First-principles data

DFT (r2SCAN) gives TlCrTeO6 (space group P-31c, no. 163) a magnetization M of 0.00 μ_B/atom.

DFT (r2SCAN) gives B2Se3 (space group Cc) a heat of formation of -0.12 eV/atom.

DFT (r2SCAN) predicts that Ta15C14 (space group Immm, no. 71) has a shear modulus of 209 GPa and a modulus of elasticity of 515 GPa.

DFT (r2SCAN) gives the CaTi2O4(1 3 0) surface (space group Cmcm, no. 63) a r2SCAN molecular adsorption energy of N2 of -0.93 eV.

DFT (r2SCAN) predicts that Ni9Si (space group Cmmm, no. 65) (elements: metals) has a minimum site-exchange energy of two unlike atoms of 0.16 eV.

DFT (r2SCAN) predicts that TaWN3 (space group R3m, no. 160) has a theoretical density of 11.25 g/cm³, a cohesive energy of 6.51 eV/atom and an electronic density of states at the Fermi level N(EF) of 0.299 per eV per atom.

r2SCAN+rVV10 gives ordered Mg0.5Cd0.25Zn0.25Te (space group P-42m, no. 111) a bulk elastic modulus of 43 GPa.

DFT (r2SCAN) gives green phase BaY2CuO5 a shear modulus of 71 GPa and a modulus of elasticity of 180 GPa. Experimentally, it has a Young's modulus of 213 GPa.